Computed values

## SrPdSi3 [I4mm]
r²SCAN results
cell volume per atom: 18.6 A^3/atom

## Li3Ge [Fm-3m], wavelength: 633, thickness: 10
GGA-PBEsol results
difference in reflectivity between polarization directions at a wavelength of 633 nm: 0 points

## ScRh3Ir2 [R-3m]
r²SCAN results
total solar absorptance of a smooth, flat surface: 27 %
Q_LSP (−ε′/ε″) at 633 nm: 0.70
reflectance (633 nm): 74 %
T_vis (daylight, 10 nm thick film): 16 %
difference in reflectivity between polarization directions at a wavelength of 633 nm: 4 points
⟨ε_2^inter⟩ (λ = 800–2500 nm): 76.5

## AgAlO2 [I-42d, #122]
HSE results
net magnetic moment μ: 0.00 μB/atom